First-principles data

Q: What does derived from HSE06, and from the study of a defect (r²SCAN, against HSE06's band edges) give for a H(i) center in Rb2LiAsO4 (#36)?
A: The E_form(H⁺) at the H donor level is 1.96 eV.